monoclinic hafnium oxide in P2₁/c, substitutional iron impurity at the hafnium site, net spin 6 μB at charge +2 and 5 μB at charge +1
functional: HISS
remark: the same atoms are lower as another defect; the spin is unsure; the host also self-traps holes; such barriers missed their lab check, and real ones can be far lower
classical capture barrier from the configuration-coordinate curves (hole capture at charge +1): 0.06 eV
Marcus capture barrier (hole capture at charge +1): 0.06 eV